Simulation summary

SevenNet-l3i5 (machine-learned potential) run on NbMoN2 (space group P3m1), +1.5% shear strain between [1-100] and [0001] finished: energy relative to the unstrained cell = 0.739 meV/atom, shear stress = 1.469 GPa
Tersoff (force field) run on rhombohedral CSi3 (space group R3m), uniaxial [0001] strain of -3% finished: energy relative to the unstrained cell = 9.901 meV/atom, uniaxial stress, positive in tension = -7.262 GPa
PBEsol run on orthorhombic ordered Si0.5Sn0.5 (space group Fmmm), biaxial ε∥ = -1.2%, (010) plane finished: energy relative to the unstrained cell = 2.754 meV/atom, mean in-plane stress, positive in tension = -1.338 GPa
WC run on MgZnO2 (space group R3m), +0.5% biaxial strain in the (0001) plane finished: energy relative to the unstrained cell = 0.502 meV/atom, mean in-plane stress, positive in tension = 1.296 GPa
PBE run on trigonal copper gallium sulfide (CuGaS2) (space group P3m1), biaxial ε∥ = -3%, (0001) plane (remark: doubtful) finished: energy relative to the unstrained cell = 15.97 meV/atom
MACE-MPA-0 (machine-learned potential) run on rhombohedral CoPd (space group R-3m), biaxial ε∥ = -2.25%, (0001) plane (remark: not the ground state) finished: energy relative to the unstrained cell = 17.80 meV/atom, mean in-plane stress, positive in tension = -10.06 GPa
MACE-MPA-0 (machine-learned potential) run on tetragonal HfO6RuSr2 (space group I4/m), (001) biaxial strain, ε∥ = +2%, ε⊥ = 0 finished: energy relative to the unstrained cell = 10.93 meV/atom, mean in-plane stress, positive in tension = 6.379 GPa
rigid-ion Morse (force field) run on rutile SnO2 (space group P42/mnm), +1.6% uniaxial strain along [001] finished: energy relative to the unstrained cell = 3.252 meV/atom, uniaxial stress, positive in tension = 5.423 GPa